Simulation summary

Within DFT (LDA), AlInSbBi (#25) (remark: doubtful: it includes the strain energy of another functional's geometry) is found to have a ΔH<sub>mix</sub> relative to In<sub>2</sub>SbBi (P-4m2) and Al<sub>2</sub>SbBi (P-4m2) of 7.558 meV atom⁻¹.